Computed values

LAK on r2SCAN geometries predicts that an O atom (bonded to 3 In and 1 Ga; 2.99 Å from the defect) at an O vacancy holding one H (charge +1; as H on metal; the missing O was bonded to 2 In and 2 Ga; nearest metals Ga at 2.0 Å, In at 2.0 Å, In at 2.2 Å, Ga at 2.5 Å and Ga at 3.7 Å) in amorphous In-Ga oxide (In:Ga = 2:1) (remark: such values missed their lab check; a learned potential made the glass) has a quadrupole coupling C_Q of ¹⁷O of 1.80 MHz.
LAK on r2SCAN geometries predicts that an O atom (bonded to 4 In; 3.51 Å from the defect) at interstitial H (charge +1; as a hydroxyl; nearest metals In at 2.5 Å, In at 2.7 Å, In at 2.9 Å, In at 3.0 Å and In at 3.1 Å) in amorphous indium-gallium oxide (3:1 In:Ga) (remark: such values missed their lab check; a learned potential made the glass) has a quadrupole coupling C_Q of ¹⁷O of 1.82 MHz.
r²SCAN gives an O atom (bonded to 1 In and 3 Zn; 2.91 Å from the defect) at an O vacancy holding two H (charge 0; as two H on metals; the missing O was bonded to 2 In and 2 Zn; nearest metals Zn at 1.9 Å, In at 2.2 Å, In at 2.5 Å, Zn at 2.7 Å and Zn at 3.6 Å) in amorphous indium-zinc oxide (1:5 In:Zn) (remark: such values missed their lab check; a learned potential made the glass) a quadrupole coupling C_Q of ¹⁷O of -2.13 MHz and a field-gradient asymmetry η of 0.70.
HSE06 on r2SCAN geometries predicts that an O atom (bonded to 3 In; 3.33 Å from the defect) at an O vacancy (charge 0; the missing O was bonded to 3 In and 1 Ga; nearest metals In at 1.7 Å, Ga at 1.8 Å, In at 2.2 Å, In at 2.6 Å and Ga at 3.0 Å) in amorphous In-Ga oxide (In:Ga = 1:1) (remark: such values missed their lab check; a learned potential made the glass) has a quadrupole coupling C_Q of ¹⁷O of 5.52 MHz.
r2SCAN with semicore states predicts that an O atom (bonded to 2 Ga at 1.79 to 1.82 Å) in amorphous gallium-zinc oxide (2:1 Ga:Zn) (melt-quench model no. 7, without defects) (remark: such values missed their lab check; a learned potential made the glass) has a quadrupole coupling C_Q of ¹⁷O of 4.82 MHz.
HSE06 on r2SCAN geometries predicts that an O atom (bonded to 3 In; 1.81 Å from the defect) at interstitial H (charge -1; as a hydroxyl; nearest metals In at 2.6 Å, In at 2.7 Å, In at 2.7 Å, In at 3.0 Å and In at 3.1 Å) in amorphous 4:1:1 indium-gallium-zinc oxide (remark: such values missed their lab check; a learned potential made the glass; it may ionize in a larger cell; metals trap two of the electrons, and in HSE06 such forms are almost never as stable as charge +1) has a quadrupole coupling C_Q of ¹⁷O of 4.04 MHz.
HSE06 on r2SCAN geometries gives an O atom (bonded to 1 Ga and 2 Zn; 3.09 Å from the defect) at an O vacancy holding one H (charge -1; as H on metal; the missing O was bonded to 2 Ga and 1 Zn; nearest metals Ga at 1.4 Å, Ga at 1.8 Å, Zn at 2.8 Å, Ga at 3.2 Å and Ga at 3.3 Å) in amorphous Ga-Zn oxide (Ga:Zn = 5:1) (remark: such values missed their lab check; a learned potential made the glass; metals trap two of the electrons) a quadrupole coupling C_Q of ¹⁷O of 5.41 MHz.
LAK on r2SCAN geometries predicts that an O atom (bonded to 3 Ga at 1.82 to 1.92 Å) in amorphous indium-gallium oxide (1:5 In:Ga) (melt-quench model no. 6, without defects) (remark: such values missed their lab check; a learned potential made the glass) has a quadrupole coupling C_Q of ¹⁷O of 3.75 MHz.
r2SCAN with semicore states gives an O atom (bonded to 1 In and 2 Ga at 1.85 to 2.27 Å) in amorphous In-Ga-Zn oxide (In:Ga:Zn = 1:4:1) (defect-free, quenched sample 3) (remark: such values missed their lab check; a learned potential made the glass; the sign means little, as η is near 1) a quadrupole coupling C_Q of ¹⁷O of -6.22 MHz.
HSE06 on r2SCAN geometries gives an O atom (bonded to 1 In, 2 Ga and 1 Zn; 3.55 Å from the defect) at interstitial H (charge +1; as a hydroxyl; nearest metals Ga at 2.3 Å, Zn at 2.5 Å, In at 2.6 Å, Ga at 3.0 Å and In at 3.2 Å) in amorphous 2:3:1 indium-gallium-zinc oxide (remark: such values missed their lab check; a learned potential made the glass) a quadrupole coupling C_Q of ¹⁷O of 3.87 MHz.
r²SCAN predicts that an O atom (bonded to 3 In and 1 Zn; 3.17 Å from the defect) at an O vacancy holding one H (charge +1; as H on metal; the missing O was bonded to 2 In and 1 Ga; nearest metals Ga at 1.8 Å, In at 2.2 Å, In at 2.3 Å, In at 3.6 Å and Ga at 3.7 Å) in amorphous 3:2:1 indium-gallium-zinc oxide (remark: such values missed their lab check; a learned potential made the glass) has a quadrupole coupling C_Q of ¹⁷O of -3.43 MHz and a field-gradient asymmetry η of 0.75.
r²SCAN gives an O atom (bonded to 2 In and 2 Zn; 3.63 Å from the defect) at interstitial H (charge -1; as a hydroxyl; nearest metals In at 2.4 Å, In at 2.5 Å, In at 2.6 Å, Zn at 2.6 Å and In at 2.9 Å) in amorphous indium-zinc oxide (2:1 In:Zn) (remark: such values missed their lab check; a learned potential made the glass; the structure isn't a minimum in HSE06; it may ionize in a larger cell; metals trap two of the electrons, and in HSE06 such forms are almost never as stable as charge +1; includes a lasting rearrangement of the glass) a quadrupole coupling C_Q of ¹⁷O of -2.10 MHz and a field-gradient asymmetry η of 0.52.
HSE06 on r2SCAN geometries predicts that an O atom (bonded to 2 In, 1 Ga and 1 Zn; 3.22 Å from the defect) at an O vacancy holding two H (charge 0; as two H on metals; the missing O was bonded to 3 In and 1 Zn; nearest metals In at 2.0 Å, Zn at 2.1 Å, In at 2.2 Å, In at 2.3 Å and Zn at 3.6 Å) in amorphous 2:1:2 indium-gallium-zinc oxide (remark: such values missed their lab check; a learned potential made the glass) has a quadrupole coupling C_Q of ¹⁷O of 3.79 MHz.
HSE06 on r2SCAN geometries gives an O atom (bonded to 2 In and 1 Zn; to 2 In and 2 Zn without the defect; 3.37 Å from the defect) at an O vacancy (charge 0; the missing O was bonded to 2 In and 2 Zn; nearest metals Zn at 1.5 Å, In at 1.9 Å, In at 2.3 Å, Zn at 2.3 Å and Zn at 3.5 Å) in amorphous 3:1:1 indium-gallium-zinc oxide (remark: such values missed their lab check; a learned potential made the glass; it may ionize in a larger cell; the sign means little, as η is near 1) a quadrupole coupling C_Q of ¹⁷O of -3.57 MHz.
LAK on r2SCAN geometries gives an O atom (bonded to 1 In, 1 Ga and 1 Zn; 1.89 Å from the defect) at interstitial H (charge +1; as a hydroxyl; nearest metals Zn at 2.4 Å, Zn at 2.5 Å, Zn at 2.6 Å, Ga at 2.9 Å and Zn at 3.2 Å) in amorphous 2:1:3 indium-gallium-zinc oxide (remark: such values missed their lab check; a learned potential made the glass; includes a lasting rearrangement of the glass) a quadrupole coupling C_Q of ¹⁷O of -3.04 MHz.
LAK on r2SCAN geometries gives an O atom (bonded to 1 In, 1 Ga and 2 Zn; 3.62 Å from the defect) at interstitial H (charge +1; as a hydroxyl; nearest metals Ga at 2.4 Å, Ga at 2.5 Å, Zn at 2.6 Å, Zn at 2.7 Å and Ga at 2.9 Å) in amorphous 1:3:6 indium-gallium-zinc oxide (remark: such values missed their lab check; a learned potential made the glass) a quadrupole coupling C_Q of ¹⁷O of 2.78 MHz.
LAK on r2SCAN geometries gives an O atom (neighbours Ga at 1.88 Å (which has 3 O), Ga at 1.92 Å (5 O), Zn at 1.99 Å (4 O); 1.79 Å from the defect) at an O vacancy with one H 4.0 Å away (charge -1; as H on metal; the missing O was bonded to 2 Ga and 2 Zn; the metals nearest to the vacant site are Ga at 1.3 Å, Zn at 1.8 Å, Zn at 2.1 Å, Zn at 3.2 Å and Zn at 3.4 Å) in amorphous gallium-zinc oxide (1:1 Ga:Zn) (remark: such values missed their lab check; a learned potential made the glass; metals trap two of the electrons; the sign means little, as η is near 1) a quadrupole coupling C_Q of ¹⁷O of 4.11 MHz and a field-gradient asymmetry η of 0.93.
LAK on r2SCAN geometries gives an O atom (bonded to 2 In and 2 Ga at 1.89 to 2.39 Å) in amorphous indium-gallium oxide (1:2 In:Ga) (melt-quench model no. 5, without defects) (remark: such values missed their lab check; a learned potential made the glass) a quadrupole coupling C_Q of ¹⁷O of -2.14 MHz.
LAK on r2SCAN geometries gives an O atom (bonded to 2 Ga and 1 Zn at 1.85 to 1.89 Å) in amorphous 1:1:2 indium-gallium-zinc oxide (melt-quench model no. 8, without defects) (remark: such values missed their lab check; a learned potential made the glass) a quadrupole coupling C_Q of ¹⁷O of 4.98 MHz.
HSE06 on r2SCAN geometries gives an O atom (bonded to 2 In and 1 Ga; 2.23 Å from the defect) at an O vacancy (charge +2; the missing O was bonded to 3 In and 1 Ga; nearest metals In at 2.2 Å, In at 2.3 Å, Ga at 2.4 Å, In at 2.5 Å and In at 3.3 Å) in amorphous In-Ga-Zn oxide (In:Ga:Zn = 2:1:1) (remark: such values missed their lab check; a learned potential made the glass) a quadrupole coupling C_Q of ¹⁷O of 5.80 MHz.
LAK on r2SCAN geometries gives an O atom (bonded to 2 Ga and 1 Zn; 2.94 Å from the defect) at an O vacancy holding one H (charge +1; as H on metal; the missing O was bonded to 1 In, 1 Ga and 1 Zn; nearest metals Zn at 1.8 Å, In at 2.0 Å, Ga at 2.5 Å, Ga at 3.3 Å and In at 3.7 Å) in amorphous InGaZnO4 (cooled at 3 K/ps) (remark: such values missed their lab check; a learned potential made the glass) a quadrupole coupling C_Q of ¹⁷O of -4.44 MHz.
LAK on r2SCAN geometries predicts that an O atom (bonded to 3 In and 1 Zn; 3.82 Å from the defect) at an O vacancy (charge 0; the missing O was bonded to 3 In; nearest metals In at 1.5 Å, In at 2.2 Å, In at 2.6 Å, In at 3.5 Å and Zn at 3.5 Å) in amorphous 5:1:6 indium-gallium-zinc oxide (remark: such values missed their lab check; a learned potential made the glass; includes a lasting rearrangement of the glass) has a quadrupole coupling C_Q of ¹⁷O of 2.98 MHz.
LAK on r2SCAN geometries gives an O atom (bonded to 2 In and 2 Zn; 3.09 Å from the defect) at interstitial H (charge -1; as H on metal; nearest metals In at 1.8 Å, In at 1.9 Å, Zn at 2.7 Å, Zn at 3.4 Å and In at 3.4 Å) in amorphous 5:1:3 indium-gallium-zinc oxide (remark: such values missed their lab check; a learned potential made the glass; usually not the lowest form at this charge; includes a lasting rearrangement of the glass) a quadrupole coupling C_Q of ¹⁷O of 2.63 MHz.
r²SCAN predicts that an O atom (bonded to 3 Ga; 3.12 Å from the defect) at an O vacancy with one H 2.4 Å away (charge -1; as H on metal; the missing O was bonded to 3 Ga; the metals nearest to the vacant site are Ga at 1.4 Å, Zn at 2.0 Å, Ga at 2.3 Å, Zn at 3.0 Å and Ga at 3.2 Å) in amorphous In-Ga-Zn oxide (In:Ga:Zn = 1:2:1) (remark: such values missed their lab check; a learned potential made the glass; metals trap two of the electrons, and in HSE06 such forms are almost never as stable as charge +1) has a quadrupole coupling C_Q of ¹⁷O of 5.35 MHz and a field-gradient asymmetry η of 0.39.
HSE06 on r2SCAN geometries predicts that an O atom (bonded to 3 In and 1 Zn; 3.76 Å from the defect) at an O vacancy holding two H (charge 0; as two H on metals; the missing O was bonded to 3 In; nearest metals In at 1.8 Å, In at 2.3 Å, In at 2.4 Å, In at 3.1 Å and In at 3.3 Å) in amorphous indium-zinc oxide (5:1 In:Zn) (remark: such values missed their lab check; a learned potential made the glass) has a quadrupole coupling C_Q of ¹⁷O of -4.22 MHz.
LAK on r2SCAN geometries gives an O atom (bonded to 1 In and 2 Ga; 3.36 Å from the defect) at an O vacancy with one H 3.8 Å away (charge -1; as H on metal; the missing O was bonded to 3 Ga; the metals nearest to the vacant site are Ga at 1.4 Å, In at 2.1 Å, Zn at 2.4 Å, Ga at 3.3 Å and Ga at 3.4 Å) in amorphous In-Ga-Zn oxide (In:Ga:Zn = 1:3:2) (remark: such values missed their lab check; a learned potential made the glass; metals trap two of the electrons, and in HSE06 such forms are almost never as stable as charge +1) a quadrupole coupling C_Q of ¹⁷O of 5.10 MHz.
LAK on r2SCAN geometries predicts that an O atom (bonded to 2 Ga and 1 Zn at 1.82 to 1.90 Å) in amorphous gallium-zinc oxide (1:2 Ga:Zn) (melt-quench model no. 3, without defects) (remark: such values missed their lab check; a learned potential made the glass) has a quadrupole coupling C_Q of ¹⁷O of 4.19 MHz.
r²SCAN predicts that an O atom (bonded to 3 Zn; 2.53 Å from the defect) at an O vacancy holding one H (charge -1; as H on metal; the missing O was bonded to 3 Zn; nearest metals Zn at 1.7 Å, Zn at 1.7 Å, Zn at 2.8 Å, Zn at 3.1 Å and In at 3.1 Å) in amorphous In-Zn oxide (In:Zn = 1:2) (remark: such values missed their lab check; a learned potential made the glass; it may ionize in a larger cell; metals trap two of the electrons, and in HSE06 such forms are almost never as stable as charge +1; includes a lasting rearrangement of the glass) has a quadrupole coupling C_Q of ¹⁷O of 5.25 MHz and a field-gradient asymmetry η of 0.57.
LAK on r2SCAN geometries predicts that an O atom (bonded to 2 In and 2 Zn; 2.68 Å from the defect) at an O vacancy with one H 3.3 Å away (charge -1; as H on metal; the missing O was bonded to 3 In and 1 Zn; the metals nearest to the vacant site are In at 1.7 Å, In at 2.1 Å, In at 2.5 Å, In at 2.7 Å and Zn at 3.7 Å) in amorphous 3:1:2 indium-gallium-zinc oxide (remark: such values missed their lab check; a learned potential made the glass; it may ionize in a larger cell; metals trap two of the electrons, and in HSE06 such forms are almost never as stable as charge +1) has a quadrupole coupling C_Q of ¹⁷O of -2.93 MHz.
r²SCAN gives an O atom (bonded to 4 In; 3.95 Å from the defect) at interstitial H (charge -1; as H on metal; nearest metals In at 1.8 Å, Zn at 2.7 Å, In at 2.9 Å, In at 3.3 Å and Ga at 3.3 Å) in amorphous 10:1:1 indium-gallium-zinc oxide (remark: such values missed their lab check; a learned potential made the glass; the structure isn't a minimum in HSE06; usually not the lowest form at this charge) a quadrupole coupling C_Q of ¹⁷O of -1.29 MHz and a field-gradient asymmetry η of 0.76.
r²SCAN predicts that an O atom (bonded to 3 Ga; 2.36 Å from the defect) at an O vacancy (charge +2; the missing O was bonded to 3 Ga; nearest metals Ga at 1.9 Å, Ga at 2.1 Å, Ga at 2.4 Å, Ga at 3.5 Å and Ga at 3.5 Å) in amorphous Ga2O3 (remark: such values missed their lab check; a learned potential made the glass) has a quadrupole coupling C_Q of ¹⁷O of -4.04 MHz and a field-gradient asymmetry η of 0.72.